Formula  System  Functional  Harmonic frequency [cm-1]
Si(110) covered with hydrogen except at the reacting site  band of the Si-H stretch of SiH bonded to three Si (one mode per cell) beside the reacting site before the step Si2H6(g) → SiH3* + SiH3* (at two bonded surface atoms (bare Si and bare Ge)), 1.3 nm² cell  GGA-PBEsol  2080